Crystal, Method, Remark, Formation energy (against CH4(g) and H2(g)) [eV]
CHCCHCHCC adsorbed on Ru(10-11), r²SCAN+rVV10//rev-vdW-DF2, the same calculation in rev-vdW-DF2 missed its lab check, 5.59